HSE06 ΔSCF on r2SCAN+rVV10 geometries predicts that an N atom (in C6H18N3Zr; bonded to 2 C and Zr; one of 2 alike) of the adsorbed product of the step O-H* + Zr(NMe2)4 → O-Zr(NMe2)3* + HNMe2 on hydroxylated monoclinic HfO2(-111), with 2.3 terminal OH, 2.3 bridging OH and 2.3 H2O per nm² (coverage 0.76 per nm²) (remark: its lab check passed, but had no case like this; the product may have lower forms) has a N 1s BE (vs. E_vac of the adsorbate-free surface, one-point calibration to experiment) of 402.56 eV.

PBEsol ΔSCF on r2SCAN+rVV10 geometries predicts that a surface N atom (bonded to 3 Ti, and to Si of the adsorbate; 0.1 Å above the adsorbate-free surface's top heavy atom) beside the adsorbed product of the step N-H* + SiH2(NEt2)2 → N-SiH2(NEt2)* + HNEt2 on TiN(111) with a full NH adlayer extending the nitrogen sublattice (adsorption density 1.08 nm⁻²) (remark: its lab check passed, but had no case like this; an idealized termination; the product may have lower forms) has a N 1s core-level binding energy (CLBE, Fermi-level reference, aligned to one measured peak) of 396.59 eV and a N 1s chemical shift referenced to the substrate's own N 1s line of -0.84 eV.

r2SCAN ΔSCF on r2SCAN+rVV10 geometries gives a surface N atom (bonded to 2 Si, and to W of the adsorbate; level with the adsorbate-free surface's top heavy atom; one of 2 alike) beside reacted WF6 (split into F4W (on N) and 2 × F (on Si)) on bare β-Si3N4(10-10) (coverage 0.76 per nm²) (remark: its lab check passed, but had no case like this; other products may be lower; less sure, as electrons probably drifted into a level that the hole pulls down) a N 1s BE (vs. E_vac of the adsorbate-free surface, one-point calibration to experiment) of 403.01 eV, a N 1s chemical shift referenced to the substrate's own N 1s line of -0.50 eV and a final-state (screening) contribution to the N 1s binding energy shift from the substrate line of -0.28 eV.

RPBE ΔSCF on r2SCAN+rVV10 geometries predicts that an N atom (bonded to 2 C and Ge; N-C 1.47 to 1.48 Å, N-Ge 1.89 Å) of intact adsorbed Ge(NMe2)4 on adsorbate-free Cu (111) facet (adsorption density 1.14 nm⁻²) (remark: its lab check passed, but had no case like this; the hole is probably overscreened in this small cell) has a N 1s core-level binding energy (CLBE, Fermi-level reference, aligned to one measured peak) of 399.31 eV.

r2SCAN ΔSCF on r2SCAN+rVV10 geometries gives an N atom (bonded to 2 C and Si, and to Cu of the surface) of intact adsorbed SiMe3(NMe2) on bare Cu2O(111) (coverage 0.81 per nm²) (remark: its lab check passed, but had no case like this; another termination may be more stable; the surface is metastable, as it has a lower form) a N 1s BE (vs. E_vac of the adsorbate-free surface, one-point calibration to experiment) of 404.88 eV.

PBEsol ΔSCF on r2SCAN+rVV10 geometries gives an N atom (in C2H6N; bonded to 2 C, and to Si of the surface) of reacted ZrCp(NMe2)3 (split into C9H17FN2Zr (with F from the slab, with no bond to the surface) and C2H6N (on Si)) on fluorine-terminated (101) surface of α-cristobalite SiO2 with 4.9 F atoms/nm² (adsorption density 0.61 nm⁻²) (remark: its lab check passed, but had no case like this; other products may be lower) a N 1s BE (vs. E_vac of the adsorbate-free surface, one-point calibration to experiment) of 404.64 eV.

PBEsol ΔSCF on r2SCAN+rVV10 geometries predicts that an N atom (in C4H12N2Sb; bonded to 2 C and Sb; accepting an H bond from O; one of 2 alike) of the adsorbed product of the step O-H* + Sb(NMe2)3 → O-Sb(NMe2)2* + HNMe2 on hydroxylated α-Al2O3 (0001) facet with bridge-bonded OH at a surface concentration of 15.3/nm² (adsorption density 0.73 nm⁻²) (remark: its lab check passed, but had no case like this; the product may have lower forms; less sure, as electrons probably drifted into a level that the hole pulls down) has a N 1s BE (vs. E_vac of the adsorbate-free surface, one-point calibration to experiment) of 402.74 eV.

r2SCAN ΔSCF on HSE06 geometries gives an added N atom (bonded to 1 Si at 1.63 Å, 1 Hf at 2.05 Å and 1 Zr at 2.06 Å; 0.3 Å into the orthorhombic Hf0.5Zr0.5O2 from the interface) at an O vacancy with added N (charge -1; 0.3 Å into the orthorhombic Hf0.5Zr0.5O2 from the interface) in a stack of orthorhombic Hf0.5Zr0.5O2(100) film on an amorphous SiO2 substrate (remark: atoms' shifts narrowly missed their lab check; one small model of the interface; the alloy is an ordered stand-in) a core-level N 1s binding energy (from the valence band maximum of orthorhombic Hf0.5Zr0.5O2, calibrated to one measured line) of 393.13 eV.

r2SCAN ΔSCF on r2SCAN+rVV10 geometries gives an N atom (in H3N2; bonded to H and N, and to Pd of the surface) of the adsorbed product of the step N2H4 → NHNH2* + H* (N2H4 dissociates at a bond to H) on adsorbate-free Pd (111) facet (adsorption density 0.95 nm⁻²) (remark: the product may have lower forms) a N 1s core-level binding energy (CLBE, Fermi-level reference, aligned to one measured peak) of 398.03 eV.

HSE06 ΔSCF on r2SCAN+rVV10 geometries gives an N atom (bonded to 2 C and Zr; one of 2 alike) of intact adsorbed ZrCp(NMe2)3 on pristine GaAs (110) facet (adsorption density 0.74 nm⁻²) (remark: its lab check passed, but had no case like this) a N 1s BE (vs. E_vac of the adsorbate-free surface, one-point calibration to experiment) of 402.80 eV.

HSE06 ΔSCF on r2SCAN+rVV10 geometries predicts that an N atom (in C8H24N4Ta; bonded to 2 C and Ta; one of 4 alike) of the adsorbed product of the step O-H* + Ta(NMe2)5 → O-Ta(NMe2)4* + HNMe2 on hydroxylated anatase TiO2(001) surface (4.7 terminal OH/nm²) (adsorption density 0.78 nm⁻²) (remark: its lab check passed, but had no case like this; the real surface's full reconstruction is left out; the product may have lower forms) has a N 1s BE (vs. E_vac of the adsorbate-free surface, one-point calibration to experiment) of 403.71 eV.

PBEsol ΔSCF on r2SCAN+rVV10 geometries predicts that a surface N atom (bonded to Al, and to Ta of the adsorbate; accepting 2 H bonds from N; level with the adsorbate-free surface's top heavy atom) beside the adsorbed product of the step N-H* + N-Ta(NH2)4* → (N)2Ta(NH2)3* + NH3 (earlier: TaCl5 binds at N-H and loses Cl as HCl, then NH3 replaces the grafted group's Cl with NH2, releasing HCl (four times)) on AlN(10-10) with one NH2 on each surface Al atom and one H on each surface N atom (adsorption density 1.08 nm⁻²) (remark: its lab check passed, but had no case like this; one NH2 had gained or lost an atom beforehand, which the equation doesn't show; the product may have lower forms) has a N 1s BE (vs. E_vac of the adsorbate-free surface, one-point calibration to experiment) of 400.10 eV and a N 1s chemical shift referenced to the substrate's own N 1s line of -0.84 eV.

HSE06 ΔSCF on r2SCAN+rVV10 geometries gives an N atom (in C4H13HfN2O; bonded to 2 C and Hf, and to Zr of the surface) of the adsorbed product of the step O-Hf(NMe2)3* + H2O → O-Hf(NMe2)2(OH)* + HNMe2 (earlier: Hf(NMe2)4 binds at O-H and loses NMe2 as HNMe2) on monoclinic ZrO2(-111) hydroxylated to 4.5 bridged OH groups/nm² (adsorption density 0.75 nm⁻²) (remark: its lab check passed, but had no case like this; the product may have lower forms) a N 1s BE (vs. E_vac of the adsorbate-free surface, one-point calibration to experiment) of 402.75 eV.

PBEsol ΔSCF on r2SCAN+rVV10 geometries predicts that an N atom (bonded to 2 H and C, and to Zn of the surface; donating an H bond to S) of intact adsorbed aniline on bare zinc-blende ZnS(110) (coverage 0.82 per nm²) (remark: its lab check passed, but had no case like this) has a N 1s BE (vs. E_vac of the adsorbate-free surface, one-point calibration to experiment) of 405.60 eV.

RPBE ΔSCF on r2SCAN+rVV10 geometries gives an N atom (in C2H6N; bonded to 2 C, and to 2 Re of the surface) of the adsorbed product of the step SiMe3(NMe2) → SiMe3* + NMe2* on adsorbate-free Re (0001) facet (adsorption density 0.95 nm⁻²) (remark: its lab check passed, but had no case like this; the product may have lower forms) a N 1s core-level binding energy (CLBE, Fermi-level reference, aligned to one measured peak) of 398.57 eV.

PBEsol ΔSCF on r2SCAN+rVV10 geometries gives an N atom (in a molecule with no bond to the surface; bonded to 2 C and Hf; one of 3 alike) of intact adsorbed HfCp(NMe2)3 on Si(100)-(2×1), with one OH and one H on each dimer, and every OH on the same side of the row (coverage 0.85 per nm²) (remark: its lab check passed, but had no case like this; the surface is metastable, as it has a lower form) a N 1s BE (vs. E_vac of the adsorbate-free surface, one-point calibration to experiment) of 403.11 eV.

RPBE ΔSCF on r2SCAN+rVV10 geometries gives an N atom (bonded to 2 H and C, and to Ru of the surface) of intact adsorbed (3-aminopropyl)triethoxysilane on Ru(0001)-(2×2) with 0.25 ML of O in hcp sites (adsorption density 0.57 nm⁻²) (remark: its lab check passed, but had no case like this) a N 1s core-level binding energy (CLBE, Fermi-level reference, aligned to one measured peak) of 399.72 eV.

r2SCAN ΔSCF on r2SCAN+rVV10 geometries gives an N atom (in C4H13N2OSn; bonded to 2 C and Sn, and to Ga of the surface) of the adsorbed product of the step O-Sn(NMe2)3* + H2O → O-Sn(NMe2)2(OH)* + HNMe2 (earlier: Sn(NMe2)4 binds at O-H and loses NMe2 as HNMe2) on amorphous InGaZnO4 with 6.9 OH groups/nm² (adsorption density 0.86 nm⁻²) (remark: its lab check passed, but had no case like this; one small patch, and a learned potential made the glass; the surface is metastable, as it has a lower form; the product may have lower forms) a N 1s BE (vs. E_vac of the adsorbate-free surface, one-point calibration to experiment) of 403.33 eV.

r2SCAN ΔSCF on r2SCAN+rVV10 geometries predicts that a surface N atom (bonded to 2 H and 2 Si; donating an H bond to Br, donating an H bond to N; 2.1 Å below the adsorbate-free surface's top heavy atom) beside reacted HBr (split into Br (with no bond to the surface) and H (on N)) on amorphous Si2N2O surface with NH2, OH and NH densities of 1.7, 3.4 and 3.4 nm⁻², respectively (adsorption density 0.85 nm⁻²) (remark: its lab check passed, but had no case like this; one small patch, and a learned potential made the glass; the surface is metastable, as it has a lower form; other products may be lower) has a N 1s BE (vs. E_vac of the adsorbate-free surface, one-point calibration to experiment) of 404.19 eV, a N 1s chemical shift referenced to the substrate's own N 1s line of 1.99 eV, a N 1s XPS shift due to initial-state effects, measured from the substrate's own peak of 1.63 eV and a final-state (screening) contribution to the N 1s binding energy shift from the substrate line of 0.36 eV.

r2SCAN ΔSCF on r2SCAN+rVV10 geometries predicts that an N atom (bonded to 2 C and Hf, and to La of the surface; one of 3 alike) of intact adsorbed HfCp(NMe2)3 on bare (0001)-oriented slab of hexagonal La2O3 (adsorption density 0.83 nm⁻²) (remark: its lab check passed, but had no case like this; a little less sure, as it converged slowly) has a N 1s BE (vs. E_vac of the adsorbate-free surface, one-point calibration to experiment) of 402.45 eV.

r2SCAN ΔSCF on r2SCAN+rVV10 geometries gives an N atom (in C2H6N; bonded to 2 C, and to 2 Zn of the surface) of the adsorbed product of the step Zr(NMe2)4 → Zr(NMe2)3* + NMe2* on bare (10-10) facet of hexagonal wurtzite ZnO (adsorption density 0.75 nm⁻²) (remark: its lab check passed, but had no case like this; the product may have lower forms) a N 1s BE (vs. E_vac of the adsorbate-free surface, one-point calibration to experiment) of 403.13 eV.

RPBE ΔSCF on r2SCAN+rVV10 geometries predicts that an N atom (bonded to 2 C, and to 2 Ta of the surface) of intact adsorbed pyridine on bare Ta(110) (coverage 0.81 per nm²) (remark: its lab check passed, but had no case like this) has a N 1s core-level binding energy (CLBE, Fermi-level reference, aligned to one measured peak) of 398.65 eV.

r2SCAN ΔSCF on r2SCAN+rVV10 geometries gives an N atom (bonded to 2 C and Zr; accepting an H bond from O; one of 4 alike) of intact adsorbed Zr(NMe2)4 on 4H-SiC(0001) surface with one OH bonded to each topmost Si atom (adsorption density 1.02 nm⁻²) (remark: its lab check passed, but had no case like this; an idealized termination; at best metastable, as a reacted form is lower) a N 1s BE (vs. E_vac of the adsorbate-free surface, one-point calibration to experiment) of 402.64 eV.

r2SCAN ΔSCF on r2SCAN+rVV10 geometries predicts that an N atom (bonded to 2 C and Hf; one of 2 alike) of intact adsorbed Hf(NMe2)4 on adsorbate-free In2O3(111) in the bixbyite structure (adsorption density 0.56 nm⁻²) (remark: its lab check passed, but had no case like this) has a N 1s BE (vs. E_vac of the adsorbate-free surface, one-point calibration to experiment) of 402.92 eV.